First-principles data

amorphous indium zinc oxide with an atomic In:Zn ratio of 1:2, O atom (bonded to 3 In and 1 Zn; 2.94 Å from the defect) at an O vacancy (charge 0; the missing O was bonded to 5 Zn; nearest metals Zn at 1.7 Å, Zn at 1.8 Å, Zn at 2.0 Å, Zn at 2.1 Å and Zn at 2.5 Å) by LAK on r2SCAN geometries (remark: such values missed their lab check; a learned potential made the glass; it may ionize in a larger cell) → ¹⁷O QCC (C_Q) 2.39 MHz
am-Ga2O3, O atom (bonded to 2 Ga at 1.77 to 1.79 Å), sample 8, generated by quenching, no defect introduced by r2SCAN meta-GGA (remark: such values missed their lab check; a learned potential made the glass) → ¹⁷O QCC (C_Q) -5.69 MHz, ηQ 0.22
amorphous indium gallium oxide with an atomic In:Ga ratio of 1:5, O atom (bonded to 1 In and 2 Ga; 3.23 Å from the defect) at an O vacancy (charge +2; the missing O was bonded to 3 Ga; nearest metals Ga at 1.8 Å, Ga at 2.0 Å, Ga at 2.3 Å, Ga at 2.5 Å and Ga at 3.2 Å) by r2SCAN meta-GGA (remark: such values missed their lab check; a learned potential made the glass; includes a lasting rearrangement of the glass) → ¹⁷O QCC (C_Q) 5.47 MHz, ηQ 0.35
melt-quenched amorphous InGaZnO4 (quench rate 270 K/ps), O atom (bonded to 2 In and 1 Ga; to 2 In, 1 Ga and 1 Zn without the defect; 3.22 Å from the defect) at an O vacancy with one H 4.6 Å away (charge +1; as H on metal; the missing O was bonded to 1 In and 3 Zn; the metals nearest to the vacant site are Zn at 1.9 Å, Zn at 2.3 Å, In at 2.6 Å, Zn at 2.9 Å and Ga at 3.2 Å) by r2SCAN meta-GGA (remark: such values missed their lab check; a learned potential made the glass; includes a lasting rearrangement of the glass) → ¹⁷O QCC (C_Q) 2.51 MHz, ηQ 0.59
amorphous gallium zinc oxide with an atomic Ga:Zn ratio of 2:1, O atom (bonded to 3 Ga; 2.62 Å from the defect) at an O vacancy (charge +2; the missing O was bonded to 2 Ga and 1 Zn; nearest metals Ga at 2.3 Å, Zn at 2.3 Å, Ga at 2.4 Å, Ga at 3.1 Å and Ga at 3.4 Å) by HSE06 on r2SCAN geometries (remark: such values missed their lab check; a learned potential made the glass) → ¹⁷O QCC (C_Q) 6.72 MHz
amorphous indium gallium oxide with an atomic In:Ga ratio of 3:1, O atom (bonded to 2 In and 1 Ga; 3.45 Å from the defect) at interstitial H (charge -1; as a hydroxyl; nearest metals Ga at 2.4 Å, In at 2.4 Å, In at 2.5 Å, In at 2.7 Å and In at 3.5 Å) by HSE06 on r2SCAN geometries (remark: such values missed their lab check; a learned potential made the glass; metals trap two of the electrons, and in HSE06 such forms are almost never as stable as charge +1; includes a lasting rearrangement of the glass) → ¹⁷O QCC (C_Q) 5.50 MHz
amorphous indium gallium zinc oxide with an atomic ratio of In:Ga:Zn = 2:1:1, O atom (bonded to 2 In and 1 Ga at 1.88 to 2.25 Å), sample 8, generated by quenching, no defect introduced by r2SCAN meta-GGA (remark: such values missed their lab check; a learned potential made the glass) → ¹⁷O QCC (C_Q) 3.34 MHz, ηQ 0.35
amorphous In-Ga oxide (In:Ga = 1:2), O atom (bonded to 2 In and 1 Ga; 3.85 Å from the defect) at an O vacancy holding two H (charge 0; as two H on metals; the missing O was bonded to 1 In and 2 Ga; nearest metals Ga at 2.0 Å, Ga at 2.2 Å, In at 2.3 Å, Ga at 2.8 Å and Ga at 3.5 Å) by HSE06 on r2SCAN geometries (remark: such values missed their lab check; a learned potential made the glass) → ¹⁷O QCC (C_Q) 5.87 MHz
amorphous In-Ga-Zn oxide (In:Ga:Zn = 3:2:1), O atom (bonded to 3 In and 1 Ga at 1.92 to 2.40 Å), defect-free, quenched sample 6 by r2SCAN meta-GGA (remark: such values missed their lab check; a learned potential made the glass) → ¹⁷O QCC (C_Q) 3.24 MHz, ηQ 0.68
amorphous indium gallium zinc oxide with an atomic ratio of In:Ga:Zn = 2:1:3, O atom (bonded to 1 In and 3 Zn; 3.80 Å from the defect) at an O vacancy holding two H (charge +2; as one H on metal and a hydroxyl; the missing O was bonded to 4 In; nearest metals In at 2.2 Å, In at 2.2 Å, In at 2.5 Å, Zn at 3.0 Å and In at 3.1 Å) by r2SCAN meta-GGA (remark: such values missed their lab check; a learned potential made the glass; includes a lasting rearrangement of the glass) → ¹⁷O QCC (C_Q) -1.73 MHz, ηQ 0.47
amorphous Ga-Zn oxide (Ga:Zn = 1:1), O atom (bonded to 2 Ga and 1 Zn; to 2 Ga and 2 Zn without the defect; 3.03 Å from the defect) at an O vacancy (charge +2; the missing O was bonded to 1 Ga and 3 Zn; nearest metals Ga at 2.1 Å, Zn at 2.7 Å, Zn at 2.8 Å, Zn at 2.9 Å and Ga at 3.2 Å) by LAK on r2SCAN geometries (remark: such values missed their lab check; a learned potential made the glass; includes a lasting rearrangement of the glass) → ¹⁷O QCC (C_Q) 5.60 MHz
amorphous indium gallium zinc oxide with an atomic ratio of In:Ga:Zn = 1:2:1, O atom (bonded to 3 In; 3.56 Å from the defect) at an O vacancy (charge +2; the missing O was bonded to 1 In, 1 Ga and 2 Zn; nearest metals Ga at 2.5 Å, In at 2.6 Å, Zn at 2.6 Å, Zn at 3.4 Å and Ga at 3.5 Å) by LAK on r2SCAN geometries (remark: such values missed their lab check; a learned potential made the glass) → ¹⁷O QCC (C_Q) 3.42 MHz